Calculated properties

Q: What does r2SCAN+rVV10 give for Gd:Hf<sub>0.5</sub>Zr<sub>0.5</sub>O<sub>2</sub> in the antipolar Pbca phase, 6.25 cation% Gd, with compensating V_O on 1.56% of O sites (clamped to the polar phase's (001) plane at +2% biaxial strain, in its own lowest orientation, one quasi-random Hf15Zr15Gd2O63 cell)?
A: The Gd effective coordination number is 6.4, the average length of bonds to Gd is 2.304 Å, the Hf effective coordination number is 6.8, the average length of bonds to Hf is 2.146 Å, the Zr effective coordination number is 6.6 and the average length of bonds to Zr is 2.158 Å.

Task: estimate the r2SCAN+rVV10 result for a Cr atom (in ClCrO2; bonded to 2 O and Cl, and to O of the surface) of the adsorbed product of the step O-H* + CrO2Cl2 → O-CrO2Cl* + HCl on α-cristobalite SiO2(101) with 4.9 single silanols per nm² (coverage 0.61 per nm²) (remark: the product may have lower forms).
Answer: smallest bonded Cr–O distance 1.56 Å, max. Cr-O bond distance 1.58 Å, d(Cr–Cl) 2.11 Å, adsorbate–substrate bond distance d(Cr–O) 1.71 Å and height along the surface normal, measured from the adsorbate-free slab's topmost heavy atom 1.2 Å

Q: What does r2SCAN ΔSCF give for an O atom (neighbours Zn at 1.92 Å (which has 4 O), Ga at 1.94 Å (5 O), Zn at 1.96 Å (4 O), Zn at 2.09 Å (4 O)) in amorphous phase of In-Ga-Zn-O with 1:3:6 cation stoichiometry (defect-free, quenched sample 7) (remark: not checked against measurements; a learned potential made the glass)?
A: The O 1s binding energy relative to the average for oxygen in the defect-free film is -0.54 eV.

Q: What does r2SCAN+rVV10 give for an isolated slab with 6 metal-atom layers built from bulk P42/nmc HfO<sub>2</sub> in the (001) orientation (indexed on a 3.6 × 3.6 × 5.2 Å cell, with 1 × (O replaced by 2 Cl) on each face per 25 Å² cell) (remark: not checked against measurements; it may have no barrier to the lower form; only metastable)?
A: The surface energy σ (mean of both faces, relative to the crystal and free HCl and H2O at 0 K) is 1.54 J m⁻², the relative energy (references: monoclinic P21/c bulk, free HCl and free H<sub>2</sub>O, 0 K) is 536.4 meV per cation, the energy relative to the most stable structure found for this film is 235 meV per cation and the magnitude of the vacuum-level offset between the two faces is 0.00 eV.